Calculated properties

A neutral Pt vacancy (site 2 of 2) in Pt₄AgZn₅ (P4/mmm) (40-atom supercell, referenced to the pure elements) was studied in OFR2 (remark: doubtful: it includes the strain energy of another functional's geometry), where its formation energy equals 1.32 eV. A neutral Rh-on-Mg antisite defect (next to 3 Cu) in Ba₄Mg₂RhCu (P6̄m2) (32-atom supercell, referenced to the pure elements) was studied in r2SCAN+D3(BJ)+SOC (remark: doubtful: it includes the strain energy of another functional's geometry), where its formation energy equals -0.72 eV. Within r²SCAN, a neutral Sr-on-Au antisite in Sr2Au (I4/mcm) (24-atom cell, Au-rich) is found to have a formation energy of 3.77 eV. Within HSE06, a neutral interstitial N atom in PtAg₇ (Fm3̄m) (supercell of 32 atoms, under platinum-rich conditions) (remark: doubtful: it includes the strain energy of another functional's geometry) is found to have a formation energy of 3.61 eV. A neutral Pd vacancy (9-fold site) in Pd₃Se (P1) (supercell of 32 atoms, under selenium-rich conditions) was studied in r2SCAN+rVV10, where its formation energy equals 0.55 eV. A neutral Hf vacancy in Hf₂TiNi₄Si₄ (Immm) (33-atom supercell, referenced to the pure elements) was studied in HSE06 (remark: doubtful: it includes the strain energy of another functional's geometry), where its formation energy equals 4.73 eV. A neutral Pd vacancy in MgPdCuO₄ (Imma) (28-atom supercell, referenced to the pure elements) was studied in r²SCAN (remark: doubtful), where its formation energy equals 4.25 eV. Within PET-OMat-S+D3(BJ) (machine-learned potential), a neutral Te-on-Cd antisite defect (site 1 of 5) in Cd₅Zn₂Te₇ (R3m) (42-atom supercell, referenced to the pure elements) is found to have a formation energy of 2.12 eV. A neutral interstitial O atom in Hf₄SnC₂Bi (P6̄m2) (32-atom supercell, referenced to the pure elements) was studied in r2SCAN+rVV10 (remark: doubtful: it includes the strain energy of another functional's geometry), where its formation energy equals -2.80 eV. A neutral interstitial B atom in Mg₄Pt₅Cu (P4/mmm) (40-atom supercell, referenced to the pure elements) was studied in PET-OMAD-S (machine-learned potential), where its formation energy equals 0.90 eV. Within AM05, a neutral Ni-on-Sb antisite (next to 3 Ni and 1 Sb) in Ni3AuSb8 (R-3) (48-atom cell, from the pure elements) (remark: doubtful: it includes the strain energy of another functional's geometry) is found to have a formation energy of 2.49 eV. Within GGA-PBEsol, a neutral Cr-on-W antisite defect in WCr₂ (Fd3̄m) (supercell of 24 atoms, under chromium-rich conditions) is found to have a formation energy of 0.82 eV. A neutral Si-on-Pt antisite defect (5-fold site) in Sc₂Pt₃CuSi₄ (P4̄m2) (40-atom supercell, referenced to the pure elements) was studied in r2SCAN+D3(BJ) (remark: doubtful: it includes the strain energy of another functional's geometry), where its formation energy equals 2.30 eV. A neutral Pd-on-vanadium antisite defect in VPd₄Cu₃ (Pmma) (32-atom supercell, referenced to the pure elements) was studied in r²SCAN (remark: doubtful: the cells may be in different spin or electronic states, so their differences needn't come from the stated change), where its formation energy equals -0.26 eV. Within GGA-PBEsol, a neutral Cu vacancy in Ba2Au3Cu (Fmmm) (36-atom cell, from the pure elements) is found to have a formation energy of 0.03 eV. Within LAK, a neutral Al-on-Ga antisite defect (site 2 of 2) in Ga₆AlSb₇ (R3) (28-atom supercell, referenced to the pure elements) (remark: doubtful: it includes the strain energy of another functional's geometry) is found to have a formation energy of 0.10 eV.